| crystal | space group | functional | remark | bulk/shear modulus ratio | vl [km s⁻¹] | S-wave velocity VS [km s⁻¹] | Debye velocity [km s⁻¹] | θD [K] | κph,min [W m-1 K-1] |
|---|---|---|---|---|---|---|---|---|---|
| Y4AsS3 | Pm-3m | r²SCAN | metallic, and in good metals electrons carry most of the heat | 1.69 | 5.83 | 3.35 | 3.72 | 395 | 0.89 |